Computed values

a-SiO2 terminated by OH at an areal density of 4.1 nm⁻², band of the Si-O stretch of OH bonded to Si (mixed with the motion of the slab's own bonds; the higher in wavenumber of 2 such; 4 modes per cell) at the reacting site before the step O-H* + O-MoOCl3* → (O)2MoOCl2* + HCl (earlier: MoOCl4 binds at O-H and loses Cl as HCl), 1.5 nm² cell / DFT-PBEsol (remark: not checked against measurements; one small patch, and a learned potential made the glass; rough, from few k-points) / infrared intensity (per cell, summed over both in-plane directions): 330 km/mol